formula, space group, case, method, remark, result
BiTeBr on WSeS, -, -, r2SCAN+rVV10 with HSE06 band edges, this method failed a lab check: barrier for holes, hole barrier from WSeS into BiTeBr 0.975 eV
C15H14AuCl2NS2, C2/c, -, r2SCAN+rVV10, -, magnitude of the Au quadrupole coupling constant 119 MHz; highest NQR transition frequency for Au 60.3 MHz
BaAu2GeS4, I222, -, r2SCAN+rVV10, -, root-mean-square displacement of barium atoms along a at 298 K 0.157 angstrom; rms displacement of Ba along the b axis at 298 K 0.152 angstrom; rms displacement of Ba along c at 298 K 0.122 angstrom; root-mean-square displacement of gold atoms along a at 298 K 0.121 angstrom; rms displacement of Au along the b axis at 298 K 0.155 angstrom; rms displacement of Au along c at 298 K 0.127 angstrom
PbTe (100) (Fm3̄m) covered by MoS₂ (0001) (R3m), -, -, r2SCAN+rVV10 with HSE06 band edges, this method missed its lab check, electron barrier from PbTe into MoS₂ 0.36 eV
As2TeSe2, C2/m, -, r2SCAN with spin–orbit coupling, "The undoped crystal's own electrons and holes change the coefficient by 10 μV/K or more up to 10¹⁸ per cm³ at 600 K and up to 10¹⁹ at 900 K, and the second set's often at heavier doping and lower temperature too. Those values, of which some even have their sign reversed, hang on the gap, and on giving electrons and holes the same relaxation time. r2SCAN usually makes a gap too narrow. HSE06 gives these bands a gap of 0.91 eV", intrinsic Seebeck coefficient at 300 K -518 uV/K
Na5Nd4Si4O16F, I-4, at 300 K, r2SCAN, -, anharmonic phonon line width in % of frequency (heat-capacity-weighted average) 5.9
Bi₂PtPd₄, "C2/m, no. 12", -, r2SCAN, -, principal EFG component V_zz at the Pt site -16.2 ×10²¹ V/m²; EFG asymmetry (Pt) 0.31
Ag₃F₄, "I4/mmm, no. 139", -, r2SCAN, -, Curie temperature 95 K